Relaxed structures from a DFT study of an ordered monolayer of the thiol C10H5F17S (R-SH → RS* + ½ H2, R = 1H,1H,2H,2H-perfluorodecyl) on bare Nb(110)

They can include metastable forms, forms that only their symmetry keeps from distorting, and reference structures, such as a clean host or a free molecule. Many lattices were held, and may come from another functional. Learned potentials proposed many of the starting structures, and made any amorphous part.

A slab (20 C, 34 F, 8 H, 28 Nb and 2 S atoms), relaxed in rev-vdW-DF2 with the first 14 atoms held:
92
Lattice="-9.509 2.6895 0 -0.9509 -5.3791 0 0 0 42" pbc="T T F"
Nb -2.853 -4.034 1
Nb -9.509 -1.345 1
Nb -6.656 -1.345 1
Nb -3.804 -1.345 1
Nb -0.951 -1.345 1
Nb -7.607 1.345 1
Nb -4.754 1.345 1
Nb -7.607 -2.69 3.329
Nb -4.755 -2.69 3.329
Nb -1.902 -2.69 3.329
Nb -8.558 0 3.329
Nb -5.705 0 3.329
Nb -2.853 0 3.329
Nb 0 0 3.329
Nb -2.873 -4.078 5.633
Nb -6.678 -1.379 5.619
Nb -9.491 -1.318 5.629
Nb -3.787 -1.302 5.632
Nb -5.704 -4.032 5.67
Nb -0.958 -1.348 5.672
Nb -7.608 1.345 5.683
Nb -1.976 -2.804 7.896
Nb -10.346 -2.594 7.925
Nb -4.674 -2.574 7.9
Nb -5.833 -0.126 7.911
Nb -7.569 -2.689 7.983
Nb -8.613 -0.005 7.951
Nb -2.869 0.011 8.119
S -4.771 1.344 9.532
S -1.043 -1.305 9.56
C -0.704 -1.721 11.337
H -9.532 0.103 11.291
H -4.521 -2.226 11.374
C -4.734 1.307 11.382
H -9.718 -2.794 11.494
H -3.994 0.532 11.628
H -5.729 0.974 11.713
H -1.66 -2.038 11.78
C -5.299 -2.72 11.985
H -6.168 -2.045 12.042
C -9.592 2.143 12.082
H -1.782 -5.141 12.268
F -7.901 0.879 13.182
F -3.538 -3.654 13.258
C -4.738 -2.964 13.375
C -9.025 1.66 13.408
F -3.491 -0.969 13.552
F -8.586 -1.842 13.733
F -5.604 -3.759 14.09
F -0.439 -1.823 14.057
C -4.46 -1.683 14.22
F -5.613 -0.949 14.242
C -9.579 -2.557 14.363
F -1.171 -4.449 14.491
F -2.846 -2.69 15.634
C -3.983 -1.94 15.694
F -7.015 1.656 15.658
C -9.087 -2.96 15.796
F -2.71 0.058 15.933
F -7.764 -1.015 16.169
F -4.963 -2.646 16.331
F -9.119 1.678 16.388
C -3.68 -0.668 16.561
F -4.821 0.071 16.648
C -8.762 -1.75 16.743
F -9.882 -0.983 16.855
F -2.025 -1.717 17.925
C -3.181 -1.003 18.02
F -7.19 -2.939 18.086
C -8.308 -2.167 18.19
F -2.876 -4.385 18.339
F -4.135 -1.761 18.638
F -6.981 -0.225 18.592
F -9.312 -2.897 18.76
C -2.899 0.241 18.931
F -4.041 0.978 19.036
C -7.989 -0.964 19.145
F -9.104 -0.187 19.258
F -1.275 -0.852 20.309
C -2.422 -0.12 20.382
F -6.402 -2.126 20.5
C -7.543 -1.385 20.586
F -2.085 -3.515 20.792
F -3.392 -0.853 21.004
F -6.27 0.595 21.075
F -8.528 -2.132 21.163
C -3.068 -4.282 21.311
F -4.17 -3.529 21.504
C -7.245 -0.203 21.564
F -8.353 0.534 21.79
F -2.655 -4.757 22.508
F -6.825 -0.724 22.739

A slab (20 C, 34 F, 8 H, 28 Nb and 2 S atoms), relaxed in rev-vdW-DF2 with the first 14 atoms held:
92
Lattice="-9.509 2.6895 0 -0.9509 -5.3791 0 0 0 42" pbc="T T F"
Nb -2.853 -4.034 1
Nb -9.509 -1.345 1
Nb -6.656 -1.345 1
Nb -3.804 -1.345 1
Nb -0.951 -1.345 1
Nb -7.607 1.345 1
Nb -4.754 1.345 1
Nb -7.607 -2.69 3.329
Nb -4.755 -2.69 3.329
Nb -1.902 -2.69 3.329
Nb -8.558 0 3.329
Nb -5.705 0 3.329
Nb -2.853 0 3.329
Nb 0 0 3.329
Nb -2.876 -4.081 5.617
Nb -6.675 -1.376 5.636
Nb -9.482 -1.317 5.627
Nb -3.793 -1.306 5.627
Nb -0.951 -1.352 5.666
Nb -7.602 1.343 5.69
Nb -4.762 1.347 5.671
Nb -2.003 -2.822 7.867
Nb -10.345 -2.575 7.916
Nb -4.688 -2.582 7.901
Nb -5.811 -0.111 7.941
Nb -7.561 -2.689 7.999
Nb -8.602 -0.01 7.973
Nb -2.862 -0.007 8.068
S -0.988 -1.374 9.5
S -5.652 -4.042 9.581
C -1.2 -1.604 11.317
C -5.321 -4.045 11.412
H -4.222 -4.046 11.471
H -1.269 -2.69 11.478
H -2.178 -1.156 11.538
H -5.844 -1.926 11.564
H -10.227 -2.696 11.7
H -4.75 0.379 11.799
C -9.599 1.726 12.145
C -5.907 -2.847 12.17
H -8.718 1.069 12.222
H -6.963 -3.015 12.433
F -3.821 -2.205 13.101
C -5.087 -2.659 13.442
F -1.681 0.239 13.401
C -0.657 -0.686 13.525
F -5.934 -0.48 13.886
F -1.199 -1.837 14.049
F -9.491 -1.725 13.978
F -4.928 -3.874 14.061
C -5.668 -1.677 14.509
C -9.141 2.559 14.552
F -8.19 1.59 14.734
F -6.851 -2.201 14.946
F -3.614 -0.779 15.346
F -2.086 -4.093 15.722
C -4.736 -1.437 15.757
C -1.189 -5.097 15.94
F -4.382 -2.66 16.238
F -9.011 -0.826 16.482
F -0.891 -0.803 16.451
F -5.852 0.55 16.458
C -5.362 -0.627 16.946
C -9.66 -1.909 17.004
F -8.761 -2.908 17.236
F -6.386 -1.356 17.48
F -3.433 0.6 17.656
F -1.7 -3.19 18.142
C -4.337 -0.315 18.104
C -0.8 -4.186 18.377
F -3.672 -1.458 18.424
F -8.612 0.082 18.945
F -0.504 0.109 18.888
F -5.842 1.266 19.074
C -5.004 0.243 19.413
C -9.291 -0.988 19.458
F -8.406 -1.987 19.734
F -4.308 -3.497 19.981
F -5.736 -0.755 19.993
C -3.98 0.774 20.474
F -1.306 -2.203 20.563
F -3.047 -0.192 20.715
C -9.953 -0.54 20.806
F -1.139 -4.277 21.341
F -8.209 0.992 21.448
F -6.481 -3.238 21.694
C -8.949 -0.045 21.901
C -4.598 1.177 21.853
F -8.123 -1.037 22.291
F -5.157 0.116 22.474
F -4.556 -3.719 22.635
F -9.663 0.37 22.972

A slab (20 C, 34 F, 8 H, 28 Nb and 2 S atoms), relaxed in rev-vdW-DF2 with the first 14 atoms held:
92
Lattice="-9.509 2.6895 0 -0.9509 -5.3791 0 0 0 42" pbc="T T F"
Nb -2.853 -4.034 1
Nb -9.509 -1.345 1
Nb -6.656 -1.345 1
Nb -3.804 -1.345 1
Nb -0.951 -1.345 1
Nb -7.607 1.345 1
Nb -4.754 1.345 1
Nb -7.607 -2.69 3.329
Nb -4.755 -2.69 3.329
Nb -1.902 -2.69 3.329
Nb -8.558 0 3.329
Nb -5.705 0 3.329
Nb -2.853 0 3.329
Nb 0 0 3.329
Nb -3.795 -1.305 5.614
Nb -5.706 -4.025 5.664
Nb -2.855 -4.034 5.663
Nb -9.502 -1.362 5.663
Nb -6.684 -1.383 5.667
Nb -0.947 -1.355 5.651
Nb -7.601 1.315 5.666
Nb -1.892 -2.699 7.869
Nb -4.654 -2.586 7.888
Nb -2.821 -0.047 7.945
Nb -0.029 -0.012 7.861
Nb -7.681 -2.749 8.005
Nb -5.765 -0.075 8.046
Nb -8.622 -0.014 7.953
S -4.34 1.169 9.606
S -7.2 -1.099 9.879
H -9.252 0.359 10.142
C -8.463 -0.069 10.821
H -7.899 0.784 11.228
C -4.066 0.777 11.39
H -9.587 -1.807 11.499
H -4.319 -0.291 11.47
H -3.942 -4.469 11.579
H -6.835 -3.471 11.817
C -9.124 -0.897 11.917
F -1.927 -2.966 11.969
C -5.879 -3.732 12.305
H -5.37 -2.79 12.558
C -0.72 -2.799 12.627
F -0.458 -1.441 12.614
H -8.365 -1.201 12.655
F -5.995 -0.243 13.249
C -5.254 0.888 13.573
F -1.203 -4.556 14.134
C -0.887 -3.226 14.118
F -7.37 1.807 14.076
F -4.105 0.444 14.188
F -3.159 -2.513 14.343
C -6.101 1.714 14.593
F -6.534 -2.403 14.654
F -9.169 -0.368 14.709
C -1.95 -2.471 14.983
F -1.566 -1.17 15.095
F -6.407 -0.183 16.009
C -6.127 1.152 16.052
F -3.062 -4.075 16.368
C -2.139 -3.076 16.434
F -8.395 1.792 16.499
F -4.876 1.34 16.562
F -0.955 -3.597 16.865
F -3.651 -1.307 16.95
C -7.143 1.825 17.033
F -7.724 -2.249 17.18
C -2.62 -2.021 17.49
F -1.579 -1.179 17.758
F -8.181 0.16 18.388
C -7.205 1.108 18.45
F -4.398 -3.075 18.698
F -6.018 0.491 18.719
C -3.11 -2.651 18.849
F -2.326 -3.726 19.154
F -9.618 -2.615 19.298
C -7.527 2.085 19.628
F -3.626 -0.47 19.67
F -7.448 -2.408 19.762
C -3.055 -1.651 20.051
F -1.754 -1.43 20.388
F -8.729 0.473 20.942
C -7.727 1.394 21.02
F -5.12 -2.18 21.173
C -3.784 -2.136 21.346
F -6.569 0.756 21.364
F -3.344 -3.364 21.707
F -10.179 -2.332 21.926
C -9.039 -3.009 22.191
F -3.509 -1.264 22.343
F -8.044 -2.124 22.413
F -8.271 1.636 23.312

A slab (10 C, 17 F, 4 H, 16 Nb and 1 S atoms), relaxed in rev-vdW-DF2 with the first 8 atoms held:
48
Lattice="5.7054 0 0 -1.9018 5.3791 0 0 0 42" pbc="T T F"
Nb 0.951 1.345 1
Nb 3.804 1.345 1
Nb 0 4.034 1
Nb 2.853 4.034 1
Nb 0 0 3.329
Nb 2.853 0 3.329
Nb -0.951 2.69 3.329
Nb 1.902 2.69 3.329
Nb 3.802 1.347 5.56
Nb 0.004 4.034 5.647
Nb 0.956 1.347 5.661
Nb 2.854 4.03 5.661
Nb 2.938 0.114 7.886
Nb 4.68 2.578 7.882
Nb -1.862 5.358 7.889
Nb 1.901 2.697 7.959
S -0.002 4.038 9.548
H -1.592 4.711 11.19
C -0.533 4.419 11.285
H 0.051 5.292 11.603
H -0.77 2.31 11.802
F 1.802 2.403 11.902
C -0.422 3.253 12.259
C 0.976 3.039 12.814
H -1.086 3.47 13.111
F 1.581 4.248 13.105
F 0.481 0.939 13.797
F 3.19 1.395 14.079
C 0.95 2.188 14.128
C 2.302 2.028 14.903
F 0.052 2.778 14.978
F 2.783 3.272 15.197
F -0.175 5.347 15.962
F 4.435 0.42 16.262
C 2.189 1.219 16.25
C 3.537 1.083 17.048
F 1.29 1.855 17.056
F 4.011 2.334 17.315
F 1.048 4.427 18.153
C 3.408 0.309 18.412
F 3.757 4.883 18.463
C 4.746 0.184 19.216
F 2.508 0.957 19.206
F -0.476 1.432 19.489
F 2.272 3.549 20.409
C 2.726 4.809 20.584
F 3.959 4.752 21.137
F 3.803 0.082 21.43

A slab (10 C, 17 F, 4 H, 16 Nb and 1 S atoms), relaxed in rev-vdW-DF2 with the first 8 atoms held:
48
Lattice="-5.7054 0 0 -0.9509 -5.3791 0 0 0 42" pbc="T T F"
Nb -5.705 -4.034 1
Nb -2.853 -4.034 1
Nb -3.804 -1.345 1
Nb -0.951 -1.345 1
Nb -4.755 -2.69 3.329
Nb -1.902 -2.69 3.329
Nb -2.853 0 3.329
Nb 0 0 3.329
Nb -0.969 -1.382 5.613
Nb -3.792 -1.319 5.608
Nb -5.71 -4.039 5.656
Nb -2.852 -4.033 5.683
Nb -4.616 -2.569 7.906
Nb -0.147 -0.146 7.9
Nb -2.939 -0.021 7.946
Nb -1.843 -2.679 8
S -5.712 -4.052 9.516
H -4.419 -4.906 11.322
C -5.394 -4.395 11.316
H -6.173 -5.101 11.635
H -4.766 -2.348 11.712
F -1.442 -1.652 11.774
C -5.323 -3.163 12.207
F -1.935 -3.601 12.709
C -0.97 -2.61 12.651
H -4.755 -3.442 13.109
F -2.718 -0.461 13.874
F -5.653 -0.967 14.027
C -0.877 -1.979 14.078
C -2.188 -1.405 14.713
F -3.086 -2.425 14.837
F -6.116 -2.959 14.912
F -2.282 -4.914 15.892
C -1.96 -0.723 16.12
F -5.02 -5.013 16.201
F -1.153 -1.51 16.888
C -3.268 -0.455 16.942
F -3.915 -1.637 17.148
F -3.08 -4.157 18.248
F -5.733 -3.578 18.316
C -3.968 -5.188 18.358
C -5.265 -4.635 19.038
F -5.262 -0.241 19.055
F -2.481 -0.767 19.17
C -5.084 -4.137 20.51
F -4.128 -3.184 20.581
F -6.258 -3.606 20.921
F -4.757 -5.154 21.334

A slab (10 C, 17 F, 4 H, 16 Nb and 1 S atoms), relaxed in rev-vdW-DF2 with the first 8 atoms held:
48
Lattice="5.7054 0 0 -1.9018 5.3791 0 0 0 42" pbc="T T F"
Nb 0.951 1.345 1
Nb 3.804 1.345 1
Nb 0 4.034 1
Nb 2.853 4.034 1
Nb 0 0 3.329
Nb 2.853 0 3.329
Nb -0.951 2.69 3.329
Nb 1.902 2.69 3.329
Nb 3.807 1.347 5.561
Nb 0.001 4.037 5.647
Nb 0.954 1.348 5.658
Nb 2.858 4.039 5.658
Nb 2.947 0.126 7.877
Nb 4.676 2.57 7.896
Nb 1.878 2.722 7.91
Nb -1.866 5.369 7.946
S 0 4.059 9.532
H 2.036 2.892 11.148
C 0.25 4.127 11.362
H 0.695 5.116 11.543
C 1.173 3.004 11.832
H -0.741 4.077 11.835
H 0.637 2.042 11.869
F 3.677 2.044 13.048
F 2.49 4.487 13.134
C 1.706 3.344 13.212
F 1.848 1.067 13.847
C 2.579 2.224 13.859
F 0.66 3.623 14.062
F 5.052 1.195 15.208
C 3.061 2.508 15.327
F 3.779 3.67 15.315
F 3.214 0.229 16.004
C 3.943 1.382 15.981
F 1.954 2.675 16.105
F 0.689 0.385 17.374
F -0.557 2.853 17.425
C 4.407 1.707 17.451
C 5.271 0.58 18.125
F 2.645 4.802 18.147
F 3.3 1.909 18.22
C 0.011 0.894 19.596
F 0.744 2.044 19.611
F 0.113 4.936 19.569
C -1.019 5.16 20.268
F 4.611 1.058 20.379
F 3.996 4.003 20.374
F 1.217 0.199 21.509

A slab (10 C, 17 F, 4 H, 20 Nb and 1 S atoms), relaxed in rev-vdW-DF2 with the first 10 atoms held:
52
Lattice="-6.6563 2.6895 0 -0.9509 -5.3791 0 0 0 42" pbc="T T F"
Nb -2.853 -4.034 1
Nb -6.656 -1.345 1
Nb -3.804 -1.345 1
Nb -0.951 -1.345 1
Nb -4.755 1.345 1
Nb -4.755 -2.69 3.329
Nb -1.902 -2.69 3.329
Nb -5.705 0 3.329
Nb -2.853 0 3.329
Nb 0 0 3.329
Nb -3.823 -1.376 5.614
Nb -0.931 -1.311 5.614
Nb -2.852 -4.036 5.657
Nb -6.657 -1.348 5.679
Nb -4.758 1.345 5.677
Nb -1.772 -2.562 7.897
Nb -2.978 -0.133 7.903
Nb -5.709 0.003 7.91
Nb -0.966 -5.346 7.988
Nb -4.747 -2.721 7.966
S -2.875 -4.01 9.513
F -3.965 -0.494 11.111
H -4.916 -3.166 11.328
C -2.86 -3.887 11.377
H -2.273 -2.981 11.583
H -2.307 -4.764 11.747
C -4.255 -3.757 11.989
F -6.129 1.269 12.043
C -3.959 0.285 12.256
F -6.017 -0.902 12.502
C -5.444 0.316 12.756
H -4.185 -3.219 12.948
F -3.239 -0.443 13.197
F -1.322 -2.412 13.925
F -0.581 -0.351 14.335
C -5.628 0.597 14.287
C -0.441 -1.667 14.664
F -4.788 1.61 14.671
F -5.285 -0.532 14.969
F -3.148 -2.221 15.968
F -2.453 -0.117 16.141
C -0.806 -1.87 16.174
F -0.729 -3.204 16.456
C -2.245 -1.393 16.577
F -6.548 1.502 16.928
F -4.617 -0.3 17.924
C -2.504 -1.412 18.127
F -4.656 -2.488 18.171
C -4.015 -1.353 18.523
F -1.983 -2.546 18.68
F -1.888 -0.328 18.679
F -4.107 -1.204 19.862

A slab (10 C, 17 F, 4 H, 20 Nb and 1 S atoms), relaxed in rev-vdW-DF2 with the first 10 atoms held:
52
Lattice="-6.6563 2.6895 0 -0.9509 -5.3791 0 0 0 42" pbc="T T F"
Nb -2.853 -4.034 1
Nb -6.656 -1.345 1
Nb -3.804 -1.345 1
Nb -0.951 -1.345 1
Nb -4.755 1.345 1
Nb -4.755 -2.69 3.329
Nb -1.902 -2.69 3.329
Nb -5.705 0 3.329
Nb -2.853 0 3.329
Nb 0 0 3.329
Nb -3.823 -1.378 5.613
Nb -0.931 -1.311 5.615
Nb -2.853 -4.037 5.655
Nb -6.657 -1.348 5.679
Nb -4.759 1.345 5.678
Nb -1.773 -2.563 7.898
Nb -2.981 -0.136 7.899
Nb -5.711 0.001 7.91
Nb -0.968 -5.346 7.99
Nb -4.75 -2.723 7.964
S -2.872 -4.02 9.508
F -3.929 -0.539 11.082
H -4.935 -3.212 11.311
C -2.867 -3.892 11.372
H -2.304 -2.971 11.577
H -2.294 -4.754 11.748
C -4.268 -3.793 11.975
F -6.125 1.212 12.034
C -3.947 0.235 12.23
F -6.003 -0.973 12.419
C -5.438 0.239 12.718
H -4.218 -3.258 12.937
F -3.221 -0.483 13.174
F -1.323 -2.534 13.859
C -5.633 0.466 14.256
F -0.593 -0.49 14.359
C -0.451 -1.818 14.636
F -4.8 1.469 14.678
F -5.289 -0.683 14.903
F -3.171 -2.431 15.902
C -0.828 -2.089 16.132
F -2.477 -0.337 16.166
F -0.755 -3.434 16.354
C -2.27 -1.629 16.549
F -6.574 1.246 16.922
F -4.652 -0.613 17.913
F -4.675 -2.805 18.116
C -2.53 -1.715 18.096
C -4.042 -1.672 18.492
F -2.01 -2.871 18.6
F -1.913 -0.656 18.694
F -4.137 -1.551 19.834

A slab (10 C, 17 F, 4 H, 20 Nb and 1 S atoms), relaxed in rev-vdW-DF2 with the first 10 atoms held:
52
Lattice="-6.6563 2.6895 0 -0.9509 -5.3791 0 0 0 42" pbc="T T F"
Nb -2.853 -4.034 1
Nb -6.656 -1.345 1
Nb -3.804 -1.345 1
Nb -0.951 -1.345 1
Nb -4.755 1.345 1
Nb -4.755 -2.69 3.329
Nb -1.902 -2.69 3.329
Nb -5.705 0 3.329
Nb -2.853 0 3.329
Nb 0 0 3.329
Nb -6.676 -1.376 5.614
Nb -3.785 -1.309 5.614
Nb -2.853 -4.035 5.678
Nb -0.954 -1.344 5.676
Nb -4.754 1.346 5.655
Nb -1.906 -2.689 7.909
Nb -4.633 -2.558 7.899
Nb -5.832 -0.131 7.905
Nb -2.868 0.032 7.984
Nb -6.643 2.663 7.961
S -4.763 1.354 9.513
H -6.812 -2.036 11.165
F -0.779 -1.861 11.296
C -4.772 1.477 11.38
H -4.702 -3.591 11.645
F -1.471 0.225 11.639
H -4.947 0.46 11.759
C -6.743 -2.882 11.878
C -0.558 -0.725 12.053
H -6.41 -2.454 12.838
F -2.563 -2.742 13.075
F -3.246 -0.647 13.352
C -0.906 -1.092 13.531
C -2.368 -1.598 13.796
F -6.683 0.618 13.927
F -0.687 0.018 14.305
F -4.398 -3.522 14.806
F -5.044 -1.42 15.097
C -2.708 -1.898 15.304
C -4.188 -2.389 15.541
F -1.852 -2.856 15.761
F -2.522 -0.756 16.028
F -5.323 1.097 16.559
F -6.865 -2.162 16.865
C -4.537 -2.705 17.042
C -6.023 -3.151 17.282
F -3.717 -3.706 17.476
F -4.309 -1.588 17.793
F -6.727 1.501 18.807
C -5.44 1.919 18.772
F -4.656 0.946 19.281
F -6.275 -2.353 19.536
